Simulation summary

orthorhombic V<sub>3</sub>SiN (130) in #63 / PET-MAD, on structures that it relaxed and DFT didn't (remark: on (130), nearest to Si and V) / dissociation barrier of adsorbed N<sub>2</sub> (MLIP, on MLIP-relaxed structures): 0.68 eV / N<sub>2</sub> dissociation TS energy from a machine-learning potential on structures it optimized: -0.17 eV / dissociative adsorption energy of N<sub>2</sub> with fragments on neighboring sites, relaxed and evaluated with a machine-learned potential: -2.19 eV
hexagonal LaZnGa (10-12) in #186 / PET-MAD, on structures that it relaxed and DFT didn't (remark: on the Zn side of (10−12), nearest to Ga and Zn) / dissociation barrier of adsorbed N<sub>2</sub> (MLIP, on MLIP-relaxed structures): 0.77 eV / N<sub>2</sub> dissociation TS energy from a machine-learning potential on structures it optimized: -0.08 eV / dissociative adsorption energy of N<sub>2</sub> with fragments on neighboring sites, relaxed and evaluated with a machine-learned potential: -1.37 eV
orthorhombic NdMg<sub>2</sub>Rh (010) in #63 / PET-MAD, on structures that it relaxed and DFT didn't (remark: on (010), nearest to Mg) / dissociation barrier of adsorbed N<sub>2</sub> (MLIP, on MLIP-relaxed structures): 0.60 eV / N<sub>2</sub> dissociation TS energy from a machine-learning potential on structures it optimized: -0.32 eV / dissociative adsorption energy of N<sub>2</sub> with fragments on neighboring sites, relaxed and evaluated with a machine-learned potential: -2.59 eV
hexagonal Y<sub>3</sub>PdAg<sub>2</sub>In<sub>3</sub> (11-21) in #189 / PET-MAD, on structures that it relaxed and DFT didn't (remark: on the YAg side of (11−21), nearest to Y) / dissociation barrier of adsorbed N<sub>2</sub> (MLIP, on MLIP-relaxed structures): 0.84 eV / N<sub>2</sub> dissociation TS energy from a machine-learning potential on structures it optimized: -0.17 eV